Simulation summary

the (11-22) twin boundary in WC-type WC was studied in GGA-PBEsol (remark: not checked against measurements), where its work of separation equals 5.37 J/m². Within rev-vdW-DF2, an ordered monolayer of the phosphonic acid C11H25O3P (R-PO(OH)2 → RPO3H* + H*, R = undecyl, H* on a surface anion) on clean monoclinic HfO$_{2}$(001) (3.79 molecules per nm², 1 per cell) (remark: this kind of calculation missed its lab check; such changes were mostly too negative; includes a rearrangement of the surface) is found to have a change in work function on coating (the step in the vacuum level, with no band bending) of -1.50 eV. the gas-phase DEA reaction ReF$_{5}$ + e⁻ → ReF$_{4}$⁻ + F was studied in ωB97M-V//ωB97X-D3(BJ) (remark: not checked against measurements; a ground state's spin is unsure), where its thermochemical threshold energy at 0 K equals 0.91 eV. Within HSE06 hybrid DFT, a B–Fe defect pair (B$_{Si}$–Fe$_{i}$) in Si (charge 0, spin 3/2, about C3v symmetry, nucleus: B with 4 Si at 2.07 to 2.13 Å and 1 Fe at 2.26 Å, part of the defect, 2.26 Å from the atom with the most spin) is found to have a quadrupole coupling eQVzz/h of ¹¹B of -0.40 MHz, a field-gradient asymmetry η of 0.00, a net spin on the atom (in its Voronoi cell) of 0.015 electrons, a net s spin on the atom (in its PAW sphere) of -0.003 electrons and a net p spin on the atom (in its PAW sphere) of 0.008 electrons. Within r²SCAN ΔSCF on r²SCAN+rVV10 geometries, a surface Mo atom (bonded to O, H and 10 Mo, and to N of the adsorbate; 1.1 Å below the adsorbate-free surface's top heavy atom) beside the adsorbed product of the step N2H4 → NHNH2* + H* (N2H4 dissociates at a bond to H) on Mo(110), with half a layer of O in threefold hollows (2×1) (coverage 0.89 per nm²) (remark: the product may have lower forms) is found to have a core-level Mo 3d5/2 binding energy (from the Fermi level, calibrated to one measured line) of 228.24 eV, a core-level Mo 3d5/2 binding-energy shift (relative to the substrate's own line) of 0.34 eV, an initial-state part of the Mo 3d5/2 shift (relative to the substrate's own line) of 0.46 eV and a final-state (screening) part of the Mo 3d5/2 shift (relative to the substrate's own line) of -0.12 eV. Fe on the Ga site (Fe$_{Ga}$) in monoclinic ZnGaInO$_{4}$ (#10) (Ga and Zn ordered in rows, charge +1, spin 2, about Cs symmetry, nucleus: O with 1 Fe at 1.83 Å and 2 Zn at 2.00 Å, 1.83 Å from the atom with the most spin) was studied in r²SCAN on HSE06 geometries (remark: the sign means little, as η is near 1), where its quadrupole coupling eQVzz/h of ¹⁷O equals -3.46 MHz. the gas-phase ion-pair formation e⁻ + Ge(CH2tBu)Cl3 → Ge(CH2tBu)Cl2⁺ + Cl⁻ + e⁻ was studied in ωB97M-V//ωB97X-D3(BJ) (remark: not checked against measurements), where its thermochemical threshold energy at 0 K equals 7.64 eV. An O atom (neighbours Ga at 1.84 Å (which has 4 O), Ga at 1.86 Å (3 O), Zn at 1.94 Å (4 O); 3.36 Å from the defect) at an O vacancy holding one H (charge 0; as H on metal; the missing O was bonded to 3 Ga; nearest metals Ga at 1.7 Å, Ga at 2.2 Å, Ga at 2.3 Å, Zn at 3.2 Å and Ga at 3.5 Å) in amorphous gallium zinc oxide with an atomic Ga:Zn ratio of 5:1 was studied in LAK on r²SCAN geometries (remark: a learned potential made the glass; this form is never the stable one in HSE06), where its net s spin on the atom (in its PAW sphere) equals 0.008 electrons and its net p spin on the atom (in its PAW sphere) equals 0.054 electrons. the Al(CH$_{3}$)$_{2}$Cl + ScBr$_{3}$ → Al(CH$_{3}$)$_{2}$BrCl + ScBr$_{2}$ reaction with all species adsorbed on Al/Sc-terminated Al$_{3}$Sc(111) was studied in RPBE//rev-vdW-DF2 (remark: a lower path, on which other bonds change too, may exist; only an estimate, as no saddle converged), where its activation barrier from the separately adsorbed reactants equals 1.13 eV. the gas-phase abstraction reaction of H atoms with NbCl$_{5}$ to give NbCl$_{4}$ and HCl was studied in r²SCAN-D4//ωB97X-D3(BJ) (remark: the same calculation in ωB97M-V missed its lab check on activation energies), where its activation enthalpy at 298 K (from separated reactants, doublet path) equals -11.8 kJ/mol. an isolated system of one neutral cobalt atom and one neutral platinum atom (lowest electronic state found, relative to the separate atoms) was studied in scalar-relativistic ωB97M-V (remark: not checked against measurements; lacks spin-orbit coupling, which matters here), where its interaction energy (1 Å apart) equals 148.7 eV, its interaction energy (1.1 Å apart) equals 90.78 eV, its interaction energy (1.2 Å apart) equals 55.76 eV, its interaction energy (1.3 Å apart) equals 34.09 eV, its interaction energy (1.4 Å apart) equals 20.56 eV and its interaction energy (1.5 Å apart) equals 12.00 eV. Within ωB97M(2) with measured sublimation enthalpies and rev-vdW-DF2's formation energy of the solid, the reaction 2 Ru(acac)3(g) + 12 SiH2Cl2(g) → Ru2Si3(s) + 9 SiCl2(g) + 9 C2H2(g) + 12 CO(g) + 21 H2(g) + 6 HCl(g) (acac: acetylacetonate) (remark: the same calculation in ωB97M-V missed its lab check) is found to have a reaction enthalpy at 298 K of 45.73 eV. the reaction C2* → 2 C* on Si-terminated C54-TiSi2(111) was studied in harmonic transition-state theory on RPBE//rev-vdW-DF2 (remark: the surface itself rearranges), where its log10 of the backward rate constant in s⁻¹ (300 °C, per site at unit coverages) equals -0.2. Within detailed balance with unit sticking on RPBE//rev-vdW-DF2, Al(CH$_{2}$CHCH$_{2}$)Cl$_{2}$ adsorbed on the Al/Ir-terminated IrAl(110) surface (remark: the same calculation in rev-vdW-DF2 missed its lab check on binding energies) is found to have a log10 of the desorption rate constant in s⁻¹ (200 °C) of 5.1, a log10 of the desorption rate constant in s⁻¹ (300 °C) of 7.6 and a log10 of the desorption rate constant in s⁻¹ (400 °C) of 9.3. Within LAK on r²SCAN geometries, an H atom (neighbours Ga at 1.84 Å (which has 5 O); nearest O at 2.57 and 2.64 Å; H at 0.884 Å) at an O vacancy holding two H (charge +1; as H2; the missing O was bonded to 3 Ga; nearest metals Ga at 2.2 Å, Ga at 2.2 Å, Ga at 2.5 Å, In at 3.5 Å and Ga at 3.7 Å) in amorphous indium gallium oxide with an atomic In:Ga ratio of 1:5 (remark: not checked against measurements; a learned potential made the glass; it may ionize in a larger cell; this form is never the stable one in HSE06) is found to have an isotropic ¹H hyperfine coupling of 176 MHz, a principal ¹H hyperfine value (smallest in size) of 160 MHz, a principal ¹H hyperfine value (middle in size) of 161 MHz and a principal ¹H hyperfine value (largest in size) of 206 MHz. Within RPBE//rev-vdW-DF2, CH3Cl adsorbed on Rh(211) (remark: the same calculation in rev-vdW-DF2 missed its lab check) is found to have an adsorption energy (negative if bound) of -0.14 eV and a formation energy (against CH4(g), HCl(g) and H2(g)) of 0.80 eV. the gas-phase ion-pair formation e⁻ + S(OH)(OEt) → S(OEt)⁺ + OH⁻ + e⁻ was studied in B2GP-PLYP-D3(BJ)//ωB97X-D3(BJ) (remark: not checked against measurements), where its thermochemical threshold energy at 0 K equals 9.84 eV. An H atom (of a hydroxyl; nearest O at 0.971 and 2.41 Å; its O has Zn at 2.03 Å (which has 4 O), In at 2.25 Å (6 O), In at 2.33 Å (6 O)) at interstitial H (charge +1; as a hydroxyl; nearest metals Zn at 2.4 Å, Zn at 2.6 Å, In at 2.7 Å, In at 2.9 Å and Zn at 3.0 Å) in amorphous In-Ga-Zn-O (In:Ga:Zn = 5:1:6) was studied in LAK on r²SCAN geometries (remark: such values missed their lab check, which had only other elements; a learned potential made the glass), where its quadrupole coupling C_Q of ²H equals 0.288 MHz and its field-gradient asymmetry η equals 0.03. L12 Cu$_{3}$Pt (averaged over orientations, single crystal with fully diffuse surfaces) was studied in PBEsol + a Boltzmann size-effect model (remark: not checked against measurements; its bulk resistivity comes from a calculation that missed its lab check), where its thin-film resistivity at 295 K (5 nm thick) equals 11.2 μΩ cm, its thin-film resistivity at 295 K (10 nm thick) equals 7.60 μΩ cm, its thin-film resistivity at 295 K (20 nm thick) equals 5.55 μΩ cm and its thin-film resistivity at 295 K (50 nm thick) equals 4.20 μΩ cm. Within r²SCAN+rVV10//rev-vdW-DF2, the reaction Al(Me-amd)(C2H5)2* → Al(C2H5)2* + Me-amd* on Al/Ni-terminated NiAl(110) (Me-amd: N,N'-dimethylacetamidinate) (remark: this method puts whole depositions too far uphill) is found to have a reaction energy (each species adsorbed separately) of 0.12 eV. Within r2SCAN meta-GGA, Sc at the Σ5 (210)[001] symmetric tilt grain boundary in fcc Ir (one solute atom per 0.83 nm²) (remark: not checked against measurements; the fracture surfaces are metastable) is found to have a free-surface segregation energy from a substitutional site in bulk Ir (negative if bound) (solute at its most stable site on either fracture surface) of -1.42 eV. the reaction Ru(chd)(CO)3* + O* → Ru(cyclo[CH2CHCHCHCHCH])(CO)3* + OH* on Ru(10-15) (chd: 1,3-cyclohexadiene) was studied in optB88-vdW//rev-vdW-DF2 (remark: the same calculation in rev-vdW-DF2 missed its lab check; the barrier may be far too high, as the path may not begin at the reactant's lowest pose), where its activation barrier from the separately adsorbed reactants equals 1.42 eV. P-doped 3C-SiC (F-43m) with 3.12% of the C sites substituted (1.5×10²¹ cm⁻³) (periodic array of neutral dopants, at the undoped r2SCAN lattice, no spin-orbit coupling) was studied in LAK on r²SCAN geometries (remark: not checked against measurements), where its Fermi level above the conduction band edge equals 0.580 eV. The Cu interstitial (Cu$_{i}$) in InP (charge +1) was studied in GGA-PBEsol (remark: rough, as an atom is too loosely held to be harmonic), where its on-site force constant of Cu (softest direction) equals 0.6 eV/Å², its on-site force constant of Cu (intermediate direction) equals 3.6 eV/Å² and its on-site force constant of Cu (stiffest direction) equals 3.6 eV/Å².